First-principles data

(10-10) surface of AlN with one NH₂ group bound to each outermost aluminum atom and one hydrogen atom to each outermost nitrogen atom, Mg atom (in C5H5Mg; bonded to 3 C, and to 2 N of the surface) of the adsorbed product of the step N-H* + MgCp2 → N-Mg(C5H5)* + CpH, surface coverage 1.08 nm⁻²
functional: PBEsol ΔSCF on r²SCAN+rVV10 geometries
remark: its lab check passed, but had no case like this; its calibration, in a metal, may not carry over; the product may have lower forms
binding energy Eb of the magnesium 2p3/2 level with respect to the vacuum level of the surface without adsorbates (calibrated to one measured line): 54.64 eV

Sr₄Ti₃O₁₀:Pb (Ruddlesden-Popper structure, 4 Pb in place of Sr per 2 f.u.), lowest-energy arrangement found, stress-free, space group P1, axes of the ideal Ruddlesden-Popper cell with a ≤ b, single domain at 0 K, clamped strain
functional: r²SCAN+rVV10 with PBEsol's Born charges and ε∞
remark: this method missed its lab check; the cell is polar, so this may be a frozen ferroelectric's response; its symmetry isn't settled
εr along a between E = −1 and +1 MV/cm: 107
polarization change ΔP along a under 1 MV/cm applied in the dielectrically stiffer sense: 9.33 μC cm⁻²
ESD at 1 MV/cm along a (stiffer bias polarity): 4.27 J/cm³
field-induced polarization along a at 1 MV/cm (softer sense): 9.48 μC cm⁻²
energy storage density (ESD) at 1 MV/cm in the softer of the ±a directions: 4.37 J/cm³

bare GeO₂(110) in the rutile structure, ordered monolayer of the phosphonic acid C4H11O3P (R-PO(OH)2 → RPO3H* + H*, R = butyl, H* on a surface anion), coverage 2.8 molecules nm⁻², 1 per surface cell
functional: optB88-vdW on rev-vdW-DF2 geometries
remark: this kind of calculation missed its lab check; sensitive to the slab's thickness; such changes were mostly too negative
work function shift ΔΦ on coating (vacuum-level step, excluding band bending): -2.36 eV

monoclinic zirconium oxide, pair made of O-site N and Zr-site Y (N_O–Y_Zr), net charge +1, oxygen site of coordination number 3, defect symmetry C1
functional: RPBE at r²SCAN's lattice
N–O bond length at the defect: 1.395 Å

interstitial H near the Al₂SiO₅/GaN(0001) interface, depth 2.3 Å in a-Al₂SiO₅ from interface 2 (N-face GaN (000-1) against Al₂SiO₅), coordinated by 2 O at q = +1, by 1 Al at q = -1, EF = E_VBM(GaN), H₂-molecule reference
functional: HISS
remark: one site in one model; the H stays a proton, with its electrons on the stack's own atoms; not checked against measurements
defect formation energy E_f for q = 0: 2.19 eV

reactant complex of the gas-phase ligand exchange ScCp2Cl + Si2H6 → ScHCp2 + SiH3SiH2Cl, S = 0
functional: ωB97M-V//ωB97X-D3(BJ)
remark: not checked against measurements
enthalpy at 298 K with respect to the infinitely separated reactants: -31.7 kJ mol⁻¹

ZrN(100) from a bare start, with 2.4 N per nm² substituted, each by 3 F, reaction N(surface) + 3 HF(g) → 3 F(surface) + NH3(g), cell area 0.84 nm²
functional: r²SCAN+rVV10
remark: not checked against measurements
mean ΔE_rxn from zero up to this coverage: -4.72 eV
mean reaction energy between 1.2 nm⁻² and this coverage: -4.77 eV

reaction Ir(EtCp)(cod)* + O* → Ir(cyclo[C(CHCH3)CHCHCHCH])(cod)* + OH* on Ir(211), cod: 1,5-cyclooctadiene
functional: RPBE//rev-vdW-DF2
remark: this method puts whole depositions too far uphill; an adsorbate's ring lies on the surface, and has nearly left its metal
surface reaction energy ΔE, each adsorbate in its own cell: -1.13 eV

alpha-aluminium oxide [R-3c], O-site Te (Te_O), spin state with total moment 1 μB for defect charge +1 and 0 μB for defect charge 0
functional: HISS
remark: such barriers missed their lab check, and real ones can be far lower
ΔEb for electron capture, q = +1 (classical, from potential energy curves along the configuration coordinate): 2.42 eV
non-radiative electron-capture barrier by Marcus theory, starting from charge state +1: 2.42 eV
ΔEb for h⁺ capture (Marcus), initial charge state 0: 1.38 eV

*HCOOH → *COOH + *H on (CH₃)₃CN*-precovered Mo(110), 2.9 (CH₃)₃CN* nm⁻², A = 1.75 nm²
functional: harmonic transition-state theory on rev-vdW-DF2
remark: this method missed its lab check on clean surfaces' barriers; any barrier to entering the layer is left out
log₁₀ of the reaction probability per gas-surface collision at 300 °C, without blocking by the layer: 0.0

the reaction Co(iPr-amd)2(g) + 2 SiH4(g) → CoSi2(s) + 2 CH3CH(CH3)NC(CH3)NC(CH3)CH3(g) + 5 H2(g), iPr-amd: N,N'-diisopropylacetamidinate
functional: ωB97M(2) with measured sublimation enthalpies and rev-vdW-DF2's formation energy of the solid
remark: the same calculation in ωB97M-V missed its lab check
enthalpy of reaction at 298 K: -0.57 eV

4H-SiC [P63mc], Mo on Si's site, 4H polytype, charge 0, spin 1, on the quasi-cubic site of Si, about C3v symmetry, nucleus: Si with 4 C at 1.87 to 1.90 Å, 3.04 Å from the atom with the most spin, mean of 3 alike
functional: HSE06
remark: the isotropic part lacks core polarization
isotropic hyperfine interaction with the ²⁹Si nucleus: -28.0 MHz
anisotropic ²⁹Si hyperfine constant b (A∥ = a + 2b): -1.51 MHz

amorphous HfO₂ film on amorphous In₃GaZn₂O₈, O atom (bonded to 3 Hf at 2.08 to 2.17 Å; 0.8 Å into the amorphous HfO2 from the interface) in a stack
functional: HSE06 ΔSCF
remark: atoms' shifts narrowly missed their lab check; one small model of the interface
ΔBE(O 1s) vs. the amorphous HfO₂ interior mean: 0.11 eV

monoclinic hafnium dioxide [P2₁/c], pair made of Hf-site Sn and Hf-site W (Sn_Hf–W_Hf), charge -2, spin 1, about C1 symmetry, nucleus: Hf with 7 O at 2.04 to 2.24 Å, 3.39 Å from the atom with the most spin
functional: HSE06
Voronoi spin population of the atom: 0.006 electrons
atomic d spin population ρd (PAW sphere): 0.005 electrons

ferroelectric Pca2_1 Hf₀.₅Zr₀.₅O₂(001) film sandwiched between Ti-terminated TiN(111) electrodes under short-circuit conditions, 8 cation planes thick, ordered alloy, rock-salt TiN strained to fit the film, abrupt single-domain model, polarization counted from cubic fluorite, with Zr in place of all the outermost cations at its top interface, polarized away from the top interface
functional: HSE06 band edges on the r²SCAN+rVV10 line-up
remark: this method missed its lab check; the film became distorted at an interface
electron barrier Φe at the interface with negative bound polarization charge: 1.40 eV
electron barrier height for polarization directed toward the interface: 0.81 eV
depth of the valence-band maximum below the electrode Fermi level (P away from the interface): 4.34 eV
EF − EV at the interface that the polarisation points towards: 4.93 eV

amorphous form of Ga₂O₃, O atom (neighbours Ga at 1.87 Å (which has 4 O), Ga at 1.91 Å (3 O), Ga at 1.95 Å (5 O); 3.55 Å from the defect) at an O vacancy (charge 0; the missing O was bonded to 4 Ga; nearest metals Ga at 2.0 Å, Ga at 2.1 Å, Ga at 2.3 Å, Ga at 2.3 Å and Ga at 3.1 Å)
functional: LAK with a full core hole on r²SCAN geometries
remark: such values missed their lab check; a learned potential made the glass
ΔE_onset (O K-edge XAS, relative to the same atom without the defect): -1.16 eV
O K-edge XAS centroid shift vs. the same atom in the defect-free structure: -0.04 eV

amorphous form of In₂O₃, O atom (bonded to 3 In; 3.31 Å from the defect) at an O vacancy (charge +2; the missing O was bonded to 3 In; nearest metals In at 2.3 Å, In at 2.4 Å, In at 3.3 Å, In at 3.4 Å and In at 4.0 Å)
functional: HSE06 on r²SCAN geometries
remark: such values missed their lab check; a learned potential made the glass; includes a lasting rearrangement of the glass
¹⁷O quadrupole coupling C_Q (eQV_zz/h): 4.38 MHz

BN [F-43m], Co on B's site, net spin 2 μB at charge 0 and 3 μB at charge -1
functional: HSE06 + one-dimensional multiphonon theory
remark: from an extrapolated curve; other routes probably dominate; such values missed their lab check badly, and real capture can be far faster
direct nonradiative multiphonon hole capture cross section at T = 300 K, initial charge state -1: 2.6e-19 cm²
direct nonradiative multiphonon hole capture cross section at T = 150 K, initial charge state -1: 4.3e-19 cm²
direct nonradiative multiphonon hole capture cross section at T = 450 K, initial charge state -1: 2.9e-19 cm²
Cp (300 K, direct multiphonon capture, defect charge q = -1 before capture): 3e-12 cm³/s
apparent activation energy Eσ for hole capture at charge -1, from the cross-section near 300 K: -0.01 eV

Si-terminated hexagonal MoSi₂(10-11) with one Mo atom 1.7 Å below the surface replaced by Br, Br displaced from the lattice site after relaxation
functional: RPBE on rescaled rev-vdW-DF2 geometries
remark: the same calculation in rev-vdW-DF2 missed its lab check on pure metals; a host atom moved far off its site; metastable, as a structure with a displaced host atom lies lower
substitution energy ΔE_sub (Br source: HBr gas minus 0.5 H₂, Mo sink: solid Mo): 2.15 eV

F_O defect in a-In-Ga-Zn-O with a cation ratio of In:Ga:Zn = 1:1:4, at an O site with original bond lengths of 1.87, 1.92 and 1.93 Å (Zn–O) and 2.24 Å (In–O)
functional: HSE06
remark: a learned potential made the glass; not checked against measurements; one site in one model
Fermi level, counted upwards from the conduction band minimum, at which the ion takes two electrons and parts into a neutral O vacancy and a distant ion (charge +1): 0.13 eV

elementary step SiH₂Br₂* + * → SiH₂Br* + Br* on Mo₅Si₃(110) with Si termination
functional: harmonic transition-state theory on optB88-vdW//rev-vdW-DF2
remark: the same calculation in rev-vdW-DF2 missed its lab check on barriers; it probably has a faster way to split
log10 of the rate constant of the forward reaction in s⁻¹ at 200 °C: 5.8
log10 of the rate constant of the forward reaction in s⁻¹ at 300 °C: 7.0
log10 of the rate constant of the forward reaction in s⁻¹ at 400 °C: 7.9
log10 kb (s⁻¹ per site, unit coverages) at 300 °C: -2.7
log₁₀ of the surface reaction probability per collision from the gas phase at 300 °C: 0.0

non-crystalline Ga-Zn oxide of metal composition Ga:Zn = 1:5, O atom (neighbours Ga at 1.82 Å (which has 4 O), Zn at 1.97 Å (4 O), Zn at 2.04 Å (4 O), Zn at 2.07 Å (4 O)), non-defective cell, melt-quench realization 5, spectrum broadened by 1 eV, photon energies calibrated using the experimental ZnO peak
functional: LAK with a full core hole on r²SCAN geometries
remark: not checked against measurements; a learned potential made the glass
σ_abs at the only O K-edge peak: 1.18 Mb

zirconium monocarbide [Fm-3m], Y dissolved, element-rich limits at μi = μi(pure element) or where a vacancy formation energy reaches zero, other compounds neglected
functional: r2SCAN
remark: this method missed its lab check; this route is in doubt
activation energy for Zr-vacancy-mediated diffusion at equilibrium under Zr-rich conditions, referenced to the most stable site: 11.62 eV
equilibrium activation energy for diffusion by the Zr vacancy mechanism, relative to its most stable site (C-rich limit): 10.48 eV

In adatom on Nb(110)
functional: transition-state theory on PBEsol with r²SCAN+rVV10's prefactor
remark: the same calculation in r2SCAN+rVV10 missed its lab check on barriers
adatom hop rate per path along the easy diffusion direction at 25 °C: 4.6e+09 s⁻¹
adatom hop rate per path along the easy diffusion direction at 100 °C: 1.4e+10 s⁻¹
adatom hop rate per path along the easy diffusion direction at 250 °C: 5e+10 s⁻¹